Calculated properties

Compound, Space group, Case, Method, Theoretical width of the largest electronic gap close to EF [eV], Theoretical HOMO-LUMO gap [eV]
Pb3Zn2S5, "C2/m, No. 12", "neutral H(i), 30-atom cell", HSE06 hybrid DFT, 1.204, 0.000
SrCaO2, "P4/mmm, No. 123", "neutral V(O) (next to 4 Ca and 2 Sr), 32-atom cell", r²SCAN+D4, 2.670, 0.754